First-principles data

Task: estimate the r2SCAN result for Mg₂Ir₃Zn₃ in No. 38.
Answer: ΔHf -0.31 eV/atom

Task: estimate the r2SCAN result for Ni₉Zn₂Ga in No. 123.
Answer: saturation magnetic polarisation Js 0.34 T and spin polarization P at the Fermi energy -62 %

Q: What does r2SCAN give for Pd₆Al₂B in No. 225?
A: The volume-specific absorption cross-section σ_abs/V of a small sphere in H₂O (400–700 nm) is 19 μm²/μm³ and the volume-specific absorption cross-section σ_abs/V of a small sphere in H₂O (700–1350 nm) is 3.1 μm²/μm³.

Q: What does r2SCAN give for KRaYB₆O₁₂ in No. 146?
A: The basal-plane hole effective mass is 7.0 mₑ and the effective hole mass along the crystallographic c axis is 37 mₑ.